## bare Pt(111), B atom (in BCl2; bonded to 2 Cl, and to 2 Pt of the surface) of the adsorbed product of the step BCl3 → BCl2* + Cl*, coverage 0.94 per nm²
r2SCAN+rVV10 results
remark: the program warned about the relaxation's electronic state; the product may have lower forms
shortest B-Cl bond distance: 1.78 Å
longest B-Cl bond distance: 1.88 Å
r(B_ads–Pt_surf): 2.10 Å
height above the topmost non-hydrogen atom of the adsorbate-free surface: 1.8 Å